{"formula": "Sr3Cu2Zn2As4", "sg": "P-3m1", "case": "Hg substituting for Cu, 1 in 6", "xc": "DFT (LDA)", "D(E) averaged from about 0.4 eV below to about 0.4 eV above E_F [states/eV per atom]": 0.155}
{"formula": "Hf5Te4", "sg": "I4/m", "case": "S_Te defect, site fraction 1/12", "xc": "MS-PBEl", "D(E) averaged from about 0.4 eV below to about 0.4 eV above E_F [states/eV per atom]": 0.554}
{"formula": "La4Te3S", "sg": "R-3m", "case": "Y_La defect (next to 6 Te), site fraction 1/16", "xc": "DFT-PBEsol", "D(E) averaged from about 0.4 eV below to about 0.4 eV above E_F [states/eV per atom]": 0.621}
{"formula": "RuCaBa2O6", "sg": "Fm-3m", "case": "Ta_Ca defect, site fraction 1/4", "xc": "DFT-HSE06", "remark": "not the ground state", "D(E) averaged from about 0.4 eV below to about 0.4 eV above E_F [states/eV per atom]": 0.148, "DOS spin polarization near E_F [%]": 99.02, "total spin magnetic moment of the cell [μ_B]": 11, "maximum local spin moment [μ_B]": 1.595}
{"formula": "Rh2CrSe4", "sg": "P-1", "case": "Ir_Rh defect, site fraction 1/8", "xc": "DFT-HSE06", "D(E) averaged from about 0.4 eV below to about 0.4 eV above E_F [states/eV per atom]": 0.147, "total spin magnetic moment of the cell [μ_B]": 0.002, "maximum local spin moment [μ_B]": 3.544}
{"formula": "Rh5NbMg4", "sg": "P4/mmm", "xc": "DFT-HSE06", "D(E) averaged from about 0.4 eV below to about 0.4 eV above E_F [states/eV per atom]": 0.342}
{"formula": "AlInBSb3", "sg": "Imm2", "xc": "DFT-PBEsol", "D(E) averaged from about 0.4 eV below to about 0.4 eV above E_F [states/eV per atom]": 0.123, "Voigt–Reuss–Hill shear modulus [GPa]": 28.03, "modulus of elasticity (Hill average) [GPa]": 72.60, "isotropic Poisson ratio (VRH)": 0.295, "longitudinal sound velocity v_l (polycrystalline) [km/s]": 4.238, "polycrystalline shear wave velocity [km/s]": 2.285}
{"formula": "IrNbSr", "sg": "P4/nmm", "case": "W_Nb defect, site fraction 1/8", "xc": "DFT-HSE06", "D(E) averaged from about 0.4 eV below to about 0.4 eV above E_F [states/eV per atom]": 0.583}
{"formula": "rutile tungsten dioxide", "xc": "DFT-PBEsol", "D(E) averaged from about 0.4 eV below to about 0.4 eV above E_F [states/eV per atom]": 0.310}
{"formula": "Sc3CoAu2", "sg": "P4/mmm", "case": "neutral Au-on-Sc antisite (14-fold site), 24-atom cell", "xc": "BEEF-vdW", "D(E) averaged from about 0.4 eV below to about 0.4 eV above E_F [states/eV per atom]": 0.663, "DOS spin polarization near E_F [%]": 5.24, "total spin magnetic moment of the cell [μ_B]": 1.942, "maximum local spin moment [μ_B]": 0.896}
{"formula": "BiPd7As2", "sg": "Fmmm", "xc": "DFT-PBEsol", "D(E) averaged from about 0.4 eV below to about 0.4 eV above E_F [states/eV per atom]": 0.506}
{"formula": "Al3Au4Sr2Ge", "sg": "P-4m2", "case": "As_Ge defect, site fraction 1/4", "xc": "AM05", "D(E) averaged from about 0.4 eV below to about 0.4 eV above E_F [states/eV per atom]": 0.429}